Simulation summary

According to rev-vdW-DF2, the reaction Rh(PF3)2* → Rh(PF3)* + PF3* on Rh(100) (remark: an earlier saddle may be higher) has a Rh-F bond length in the transition state (breaking bond) of 2.37 angstrom, a TS imaginary mode frequency with a frozen slab (absolute value) of 28 cm-1, a q_ads(TS), net Bader charge of -0.07 e and a ZPVE correction to the forward barrier height of 0.01 eV.